{"formula": "amorphous WO3", "case": "interstitial chlorine atom (Cl_i)", "xc": "HSE", "remark": "this method missed its lab check; a learned potential made the glass; only 2 of 6 sites gave a value", "1σ site-to-site variation in the vertical trap level above E_V, charge state change 0 to +1 [eV]": 0.04}